an O vacancy with added 2 H near the interface of orthorhombic HfO2(100) on amorphous SiO2, 0.3 Å into the orthorhombic HfO2 from interface 1; r²SCAN (remark: one site in one model; includes a wider rearrangement of the stack; the passivant doesn't stay bonded at the defect; its depth differs with its charge; not checked against measurements); binding energy (positive if bound) relative to 2 separate atoms of interstitial H 6.4 Å into the amorphous SiO2 (Fermi level at the VBM of orthorhombic HfO2): 1.48 eV